Simulation summary

When Fe1 Pd1 Pt2 (space group P4/mmm, #123) (-1.5% uniaxial strain along [110]) is calculated with PET-OMat-S (machine-learned potential), the energy relative to the unstrained cell is 2.491 meV/atom and the uniaxial stress, positive in tension is -3.756 GPa.

We ran vdW-DF-C09 on Ag2CdZrS4 (space group I-42m) (-1.5% biaxial strain in the (100) plane) (remark: doubtful: this method may have relaxed the cell to another structure than the given one) and found that its energy relative to the unstrained cell is 0.047 meV/atom and its mean in-plane stress, positive in tension is 0.037 GPa.